Simulation summary

| Crystal | Space group | System | Theory | Work function [eV] |
|---|---|---|---|---|
| SrNbO3 | Imma, no. 74 | (1 2 1) slab | r²SCAN | 2.63 |
| SrBeSi | P6_3/mmc, no. 194 | (10-12) slab | r²SCAN | 3.20 |
| VFe3 | Fm-3m, no. 225 | (3 3 1) slab | r²SCAN | 4.23 |
| TiZn2In | P4/mmm, no. 123 | (1 1 0) slab | r²SCAN | 4.21 |
| CoAl6Si2 | P-62m, no. 189 | (10-10) slab, no spin | r²SCAN | 4.06 |
| CdIr3O8 | Cmmm, no. 65 | (1 0 0) slab | r²SCAN | 6.25 |
| ThMg2Bi2 | P-3m1 | (10-10) surface | r²SCAN | 3.85 |
| L12 LuGa3 | - | (2 2 1) slab | PBEsol | 3.94 |
| Sc2AsS | R-3m, no. 166 | (10-14) slab | r²SCAN | 3.25 |
| La4Ni3O10 | Cmce | (010) surface | r²SCAN | 2.86 |
| Mg2CoGaGe2 | P-4m2, no. 115 | (1 1 2) slab, no spin | r²SCAN | 4.12 |
| ZrTa4N6 | P6_322, no. 182 | (10-12) slab | r²SCAN | 3.34 |
| YbGa2N2 | P6_3/mmc, no. 194 | (10-10) slab | r²SCAN | 3.26 |
| MgMnB4 | Cmmm | (131) surface | r²SCAN | 4.37 |
| Bi3Se4 | R-3m | (0001) surface | r²SCAN+D4 | 4.63 |
| Ca9In3O2 | P-3m1, no. 164 | (01-11) slab | r²SCAN | 3.01 |
| TaW2B | Cmcm, no. 63 | (1 1 1) slab | r²SCAN | 4.75 |
| HgTaSe2 | P-6m2, no. 187 | (0001) slab | r²SCAN+rVV10 | 5.42 |
| ReSi | P-6m2 | (11-22) surface | r²SCAN | 4.99 |
| CaCu4Cd2 | I4/mmm, no. 139 | (0 0 1) slab | r²SCAN | 3.86 |
| ScV3B8 | P6/mmm, no. 191 | (0001) slab | r²SCAN | 3.51 |
| RhPt2 | P-3m1, no. 164 | (01-11) slab | r²SCAN+D3 | 5.46 |
| L12 Pd3Sn | - | (2 1 1) slab | r²SCAN | 4.56 |
| KZn2Sb2 | I4/mmm, no. 139 | (1 0 5) slab | r²SCAN | 3.90 |